First-principles data

crystal & symmetry & case & lab value & functional & result \\
\hline
OsNaF$_6$ & No. 166 & - & - & r2SCAN & lowest optical phonon at the zone centre (negative if imaginary) -62.60 cm⁻¹ \\
magnesium boron nitride & No. 123 & under biaxial strain of +1.5% in the (001) plane & - & r2SCAN & lowest optical phonon at the zone centre (negative if imaginary) 152.5 cm⁻¹ \\
AuBaGe$_3$ & No. 107 & - & - & r2SCAN & lowest optical phonon at the zone centre (negative if imaginary) 78.68 cm⁻¹ \\
ordered CdS$_{0.5}$Te$_{0.5}$ & No. 122 & - & - & Stillinger-Weber (force field) & lowest optical phonon at the zone centre (negative if imaginary) 82.40 cm⁻¹ \\
Al$_2$Ag$_2$Mg & No. 12 & pressure: 4.5 GPa & - & PBEsol & lowest optical phonon at the zone centre (negative if imaginary) 69.67 cm⁻¹ \\
Pd7Ir & Fm-3m & - & - & HSE06 & lowest optical phonon at the zone centre (negative if imaginary) 97.90 cm⁻¹ \\
zinc-blende Si$_{0.5}$Ge$_{0.5}$ & - & +2.4% biaxial strain parallel to (110), zero out-of-plane strain & - & Tersoff (force field) & lowest optical phonon at the zone centre (negative if imaginary) 414.1 cm⁻¹ \\
ordered Mg$_{0.25}$Hg$_{0.75}$Se$_{0.25}$Te$_{0.75}$ & No. 160 & - & - & PBEsol & lowest optical phonon at the zone centre (negative if imaginary) 17.89 cm⁻¹ \\
zinc-blende BeS & F-43m & +3% biaxial strain in the (001) plane, other dimensions held & - & PBEsol & lowest optical phonon at the zone centre (negative if imaginary) 528.9 cm⁻¹ \\
SnV$_5$ & No. 65 & - & - & HSE06 & lowest optical phonon at the zone centre (negative if imaginary) 122.1 cm⁻¹ \\
LaCuO3 & R-3c & +2.4% uniaxial strain along [11-20], other dimensions held & - & MACE-MPA-0 (machine-learned potential) & lowest optical phonon at the zone centre (negative if imaginary) 65.57 cm⁻¹ \\
AlGaLiSc & No. 47 & - & - & HSE06 & lowest optical phonon at the zone centre (negative if imaginary) 140.6 cm⁻¹ \\
Ni$_2$LiP$_2$ & No. 139 & under biaxial strain of +4.5% in the (001) plane & - & SG4 & lowest optical phonon at the zone centre (negative if imaginary) 123.2 cm⁻¹ \\
ZnAu$_5$La & No. 119 & - & - & PBEsol & lowest optical phonon at the zone centre (negative if imaginary) 30.25 cm⁻¹; resistivity from phonons at 300 K (in the basal plane) 27.92 μΩ cm; resistivity from phonons at 300 K (along c) 27.13 μΩ cm; electron-phonon coupling constant λ 0.392; electrons' mean free path at 300 K 6.703 nm \\
W$_3$Ta & No. 71 & under biaxial strain of -2% in the (001) plane & - & HSE06 & lowest optical phonon at the zone centre (negative if imaginary) 144.2 cm⁻¹ \\
PtSeTe & No. 164 & under uniaxial strain of -0.75% in the [1$\bar{1}$00] direction & - & rVV10 & lowest optical phonon at the zone centre (negative if imaginary) 33.83 cm⁻¹ \\
ordered In$_{0.5}$Ga$_{0.5}$Br$_3$ & No. 5 & - & - & optB88-vdW & lowest optical phonon at the zone centre (negative if imaginary) 57.12 cm⁻¹ \\
Hf3WCN3 & Amm2 & - & - & MACE-MPA-0 (machine-learned potential) & lowest optical phonon at the zone centre (negative if imaginary) 48.38 cm⁻¹ \\
magnesium aluminate spinel & No. 227 & under biaxial strain of -1.6% in the (111) plane & unstrained MgAl2O4 (Fd-3m): thermal conductivity 15 W/(m K) (ceramic); unstrained MgAl2O4 (spinel, Fd-3m): thermal conductivity 0.15 W/(cm K) (single crystal, 298 K), thermal conductivity 15.1 W/(m K) (ceramic) & r2SCAN & lowest optical phonon at the zone centre (negative if imaginary) 264.4 cm⁻¹; mean lattice thermal conductivity at 300 K 42.57 W/(m K); lattice thermal conductivity across the c axis at 300 K 42.19 W/(m K); lattice thermal conductivity along the c axis at 300 K 43.34 W/(m K); mean lattice thermal conductivity at 300 K with a single isotope of each element 43.14 W/(m K) \\
Zn$_2$AgAu$_2$La & No. 164 & - & - & PBEsol & lowest optical phonon at the zone centre (negative if imaginary) 59.01 cm⁻¹; resistivity from phonons at 300 K (in the basal plane) 20.54 μΩ cm; resistivity from phonons at 300 K (along c) 43.69 μΩ cm; electron-phonon coupling constant λ 0.630; electrons' mean free path at 300 K 5.722 nm \\
AlTaF$_6$ & No. 225 & - & - & PBEsol & lowest optical phonon at the zone centre (negative if imaginary) -37.71 cm⁻¹; mean electronic relative permittivity 2.371; long-wavelength refractive index (mean over directions) 1.540; birefringence (extraordinary less ordinary index) 0.000 \\
MgSrO$_2$ & No. 152 & - & - & r2SCAN & lowest optical phonon at the zone centre (negative if imaginary) 63.76 cm⁻¹; mean electronic relative permittivity 3.128; long-wavelength refractive index (mean over directions) 1.769; birefringence (extraordinary less ordinary index) 0.010 \\
LaRuCoB2 & I-4m2 & - & - & HSE12s & lowest optical phonon at the zone centre (negative if imaginary) 100.7 cm⁻¹ \\
CdAg6Al & P-6m2 & - & - & MACE-MPA-0 (machine-learned potential) & lowest optical phonon at the zone centre (negative if imaginary) 39.34 cm⁻¹ \\
PtSnTiS$_6$ & No. 146 & - & - & r2SCAN+D3(BJ) & lowest optical phonon at the zone centre (negative if imaginary) -32.35 cm⁻¹ \\
CuNi$_2$Ru & No. 187 & +1% biaxial strain parallel to (11$\bar{2}$0), zero out-of-plane strain & - & PBEsol & lowest optical phonon at the zone centre (negative if imaginary) 93.08 cm⁻¹ \\
MgV$_5$ & No. 65 & - & - & PET-MAD-S 1.6 (machine-learned potential) & lowest optical phonon at the zone centre (negative if imaginary) 94.45 cm⁻¹ \\
K3AuO2 & Ibam & on the lattice of K3AgO2 & - & PBEsol & lowest optical phonon at the zone centre (negative if imaginary) 45.98 cm⁻¹ \\
Al$_2$InBP$_4$ & No. 38 & - & - & r2SCAN & lowest optical phonon at the zone centre (negative if imaginary) 64.69 cm⁻¹; mean lattice thermal conductivity at 300 K 15.28 W/(m K); mean lattice thermal conductivity at 300 K with a single isotope of each element 15.34 W/(m K) \\
SnTiZrSe$_6$ & No. 156 & - & - & r2SCAN+D3(BJ) & lowest optical phonon at the zone centre (negative if imaginary) 19.48 cm⁻¹ \\
AuLaPbSeTe$_2$ & No. 63 & cell parameters taken from PbLaAgSeTe$_2$ & - & PET-OMAD-S (machine-learned potential) & lowest optical phonon at the zone centre (negative if imaginary) 19.54 cm⁻¹ \\
La2CdCuSi2 & P-6m2 & - & - & PBEsol & lowest optical phonon at the zone centre (negative if imaginary) 47.41 cm⁻¹ \\